First-principles data

At the rSCAN level, a freestanding sheet of Mo$_2$STe$_3$ (remark: doubtful) shows an ionization potential (IP) of 4.88 eV.